HSE06 (partly with r2SCAN force constants) + T-matrix and Boltzmann transport gives Mg on C's site in 3C-SiC (F-43m) (charge +4, Mg relaxed off the site, like an interstitial beside a vacancy, no free-carrier scattering, 1e20 defects/cm³) (remark: the same calculation in r2SCAN missed its lab check on dopants that give free carriers; the defect's scattering is probably a little low; may not be converged in the phonon mesh; from a small supercell, whose images affect the defect strongly) a lattice thermal conductivity suppression (1 − κ_L/κ_L,0) at 300 K of 66 % and an excess thermal resistivity at 300 K of 3.6 m K/kW.